{"formula": "ordered Cd0.8Zn0.2S0.8Se0.2", "sg": "No. 44", "case": "(010) surface plane, 4.1 Å film", "xc": "HSE06", "mean distance to the nearest neighbour [Å]": 2.415, "distance between the film's outermost nuclei [Å]": 3.073, "shortest distance between two atoms [Å]": 2.257}
{"formula": "calcium mercury bromide (CaHgBr2)", "sg": "No. 166", "case": "(11-20) surface plane, 6.2 Å film", "xc": "r2SCAN+SOC", "theoretical band gap [eV]": 3.98}
{"formula": "Sc4TiO4Se4", "sg": "No. 12", "case": "(100) surface plane, 6.6 Å film", "xc": "r2SCAN", "density of states within about 0.2 eV of the Fermi level [states/eV per atom]": 0.345}
{"formula": "barium magnesium oxide (Ba3MgO)", "sg": "No. 221", "xc": "HISS", "density of states within about 0.4 eV of the Fermi level [states/eV per atom]": 0.744}
{"formula": "Sr4Mg3Al", "sg": "P4/mmm", "case": "neutral Mg-on-Sr antisite (8-fold site), 32-atom cell", "xc": "AM05", "density of states within about 0.4 eV of the Fermi level [states/eV per atom]": 0.771}
{"formula": "Fe-Co compound Fe11Co", "sg": "No. 187", "xc": "PBEsol", "density of states within about 0.4 eV of the Fermi level [states/eV per atom]": 1.328, "shear modulus (Hill average) [GPa]": 198.2, "Young's modulus (Hill average) [GPa]": 493.6, "elastic constant C11 [GPa]": 596.9, "elastic constant C12 [GPa]": 198.6, "elastic constant C13 [GPa]": 161.8}
{"formula": "magnesium vanadium oxide (Mg3V2O8)", "sg": "No. 64", "case": "Ti at the vanadium position (Ti_{V}), 1 in 4", "xc": "BEEF-vdW", "remark": "doubtful: it includes the strain energy of another functional's geometry", "substitution energy [eV]": 0.69}
{"formula": "cobalt gallium germanide (CoGaGe)", "sg": "No. 216", "case": "(110) surface plane, 11.8 Å film", "xc": "LDA", "density of states within about 0.2 eV of the Fermi level [states/eV per atom]": 0.725}
{"formula": "Sc6TeO12", "sg": "No. 148", "case": "(11-20) surface plane, 9.2 Å film", "xc": "HSE06", "mean distance to the nearest neighbour [Å]": 1.958, "distance between the film's outermost nuclei [Å]": 8.318, "shortest distance between two atoms [Å]": 1.870}
{"formula": "Ge6Si5C", "sg": "No. 6", "case": "As at the Si position (AsSi) (site 2 of 5), 1 in 10", "xc": "MS-PBEl", "remark": "doubtful: it includes the strain energy of another functional's geometry", "substitution energy [eV]": 0.28}
{"formula": "chromium palladium carbide (Cr2Pd2C)", "case": "film with its surfaces parallel to the (10-11) planes, about 7 Å thick (on the ordered crystal's own axes), with Fe for the outermost Cr", "xc": "PBEsol+DMFT", "largest lasting moment of a d shell in the paramagnet [μB]": 1.978, "largest instantaneous moment of a d shell [μB]": 2.419, "mass enhancement of the quasiparticles": 2.289}
{"formula": "scandium germanide (ScGe3)", "sg": "No. 63", "xc": "PBEsol", "lowest optical phonon at the zone centre (negative if imaginary) [cm⁻¹]": 64.14}